YCO3F (space group P-62m, No. 189) by DFT (r2SCAN) → mean electron effective mass 2.10 m_e
Rb3ErNb2O8 (space group P-3m1) by DFT (r2SCAN) → mean electron effective mass 1.10 m_e
Na2RbCsBr4 (space group P2/m, No. 10) by r2SCAN+rVV10 → mean electron effective mass 0.37 m_e
HgAg2F8 (space group P4/mcc, No. 124) by DFT (r2SCAN) → mean electron effective mass 2.20 m_e
NH4HPO3F (space group P-1) by r2SCAN+rVV10 → mean electron effective mass 0.53 m_e
AlAg2F5 (space group Cmcm, No. 63) by DFT (r2SCAN) → mean electron effective mass 0.55 m_e
Co2FeS4 (space group Fd-3m) by DFT (r2SCAN) → mean electron effective mass 1.10 m_e
CdSb2F12 (space group P-1, No. 2) by r2SCAN+rVV10 → mean electron effective mass 0.67 m_e
Mn2NaFr3Cl8 (space group P-3m1, No. 164) by r2SCAN+U+rVV10 → mean electron effective mass 0.48 m_e
ScErS3 (space group Pnma, No. 62) by DFT (r2SCAN) → mean electron effective mass 1.10 m_e
C19H15N3OS (space group P2_1, No. 4) by r2SCAN+rVV10 → mean electron effective mass 11.00 m_e
ZnK2Po2 (space group Ibam, No. 72) by r2SCAN+rVV10 → mean electron effective mass 0.17 m_e
SnAl4Se7 (space group Pmn2_1, No. 31) by r2SCAN+rVV10 → mean electron effective mass 0.79 m_e
ReK2Br5Cl (space group I4mm, No. 107) by r2SCAN+rVV10 → mean electron effective mass 1.50 m_e
Ca2CuO2Br2 (space group I4/mmm) by r2SCAN+rVV10 → mean electron effective mass 1.20 m_e
cubic perovskite CaKCl3 by r2SCAN+rVV10 → mean electron effective mass 0.47 m_e
Y2Rb2TeS3 (space group P3m1, No. 156) by r2SCAN+rVV10 → mean electron effective mass 0.59 m_e
RbGe3P3 (space group Pmc2_1, No. 26) by r2SCAN+rVV10 → mean electron effective mass 0.49 m_e
Fe2K3Se4 (space group Pnma, No. 62) by r2SCAN+rVV10 → mean electron effective mass 7.70 m_e
LaAsS3 (space group Pna21) by DFT (r2SCAN) → mean electron effective mass 1.90 m_e
La2UPuN6 (space group P21/c) by DFT (r2SCAN) → mean electron effective mass 4.00 m_e
VBa2S3F2 (space group Pnma, No. 62) by DFT (r2SCAN) → mean electron effective mass 9.30 m_e
GdRbSe2 (space group R-3m, No. 166) by r2SCAN+rVV10 → mean electron effective mass 0.64 m_e
C17H14CuN3S (space group P-1) by r2SCAN+rVV10 → mean electron effective mass 13.00 m_e